Formula & Space group & Method & net spin moment [μB/atom] \\
\hline
cesium cobalt iron oxide (CsCoFeO₄) & R3 & r²SCAN+U & 0.0 \\
strontium ruthenium boride (SrRu₂B₂) & Fddd & GGA-PBE & 0.0 \\
yttrium bismuth selenide (YBiSe₃) & R3m & GGA-PBE & 0.0 \\
potassium zinc oxide (K₂ZnO₂) & Ibam & GGA-PBE & 0.0 \\
Na3CrO4 & I-42m & r²SCAN+U & 0.0 \\
Na₂Si₂O₅ (sodium disilicate) & C2 & HSE & 0.0 \\
strontium nickel vanadium oxide (Sr₄Ni₂V₂O₁₁) & R32 & r²SCAN & 0.0 \\
Al₃Li₃O₁₂Te₂ & R3 & r²SCAN & 0.0 \\